At the a study of an altermagnet's splitting in HSE06 (with r2SCAN+U's k-mesh correction) level, Mn₂GeO₄ in Fddd (remark: from a coarse k-mesh) shows an average altermagnetic spin splitting (HSE06) of 0.149 eV.

According to a test of r2SCAN+rVV10's magnetic order (no splitting calculated), rubidium manganese tantalum sulfide (RbMnTaS₄) in Ama2 has an average altermagnetic spin splitting (HSE06) of 0.000 eV.

At the a study of an altermagnet's splitting in HSE06 (with r2SCAN's k-mesh correction) level, CuFeO(AsO₄) in Pnma (remark: from a coarse k-mesh) shows an average altermagnetic spin splitting (HSE06) of 0.016 eV.

According to a test of r2SCAN+U's magnetic order (no splitting calculated), TiOF in Pmn2₁ has an average altermagnetic spin splitting (HSE06) of 0.000 eV.

At the a study of an altermagnet's splitting in HSE06 (with r2SCAN's k-mesh correction) level, Ruddlesden–Popper Ca₃Mn₂O₇ in Cmc2₁ (remark: from a coarse k-mesh) shows an average altermagnetic spin splitting (HSE06) of 0.013 eV.

At the a study of an altermagnet's splitting in HSE06 (with r2SCAN's k-mesh correction) level, epsilon-FeO(OH) in Pmn21 shows an average altermagnetic spin splitting (HSE06) of 0.106 eV.

According to a test of r2SCAN+U's magnetic order (no splitting calculated), Ba3CrSn2O9 in C2/m has an average altermagnetic spin splitting (HSE06) of 0.000 eV.

At the a test of r2SCAN's magnetic order (no splitting calculated) level, diaspore-type Fe(OH)F shows an average altermagnetic spin splitting (HSE06) of 0.000 eV.

According to a study of an altermagnet's splitting in HSE06 (with r2SCAN+U's k-mesh correction), lithium manganese iron fluoride (Li₃MnFe₂F₁₂) in I4₁md (remark: from a coarse k-mesh) has an average altermagnetic spin splitting (HSE06) of 0.203 eV.

At the a study of an altermagnet's splitting in HSE06 (with r2SCAN+U+rVV10's k-mesh correction) level, CrVCl4 in C2/c shows an average altermagnetic spin splitting (HSE06) of 0.034 eV.

According to a study of an altermagnet's splitting in HSE06 (with r2SCAN's k-mesh correction), TlCu2O4 in C2/c has an average altermagnetic spin splitting (HSE06) of 0.070 eV.

According to a test of r2SCAN+U's magnetic order (no splitting calculated), cesium nickel iron fluoride (CsNiFeF₆) in P-4m2 has an average altermagnetic spin splitting (HSE06) of 0.000 eV.

According to a test of r2SCAN's magnetic order (no splitting calculated), K2RuBr6 in P21/c has an average altermagnetic spin splitting (HSE06) of 0.000 eV.

According to a study of an altermagnet's splitting in HSE06 (with r2SCAN+U's k-mesh correction), Fe₂SiO₄ olivine (remark: from a coarse k-mesh) has an average altermagnetic spin splitting (HSE06) of 0.003 eV.

According to a study of an altermagnet's splitting in HSE06 (with r2SCAN+U's k-mesh correction), lead iron fluoride (PbFeF₅) in C2/c has an average altermagnetic spin splitting (HSE06) of 0.098 eV.

At the a study of an altermagnet's splitting in HSE06 (with r2SCAN's k-mesh correction) level, Cu(OH)F in Pna21 (remark: from a coarse k-mesh) shows an average altermagnetic spin splitting (HSE06) of 0.031 eV.